(010)-oriented monoclinic Li$_{2}$VO$_{3}$ surface in Cc, 4.2-Å-thick slab by r²SCAN -> net moment 0.17 μB per atom
TiTaO4 in Cmmm by GGA-PBEsol -> largest spin moment on one atom 0.391 μB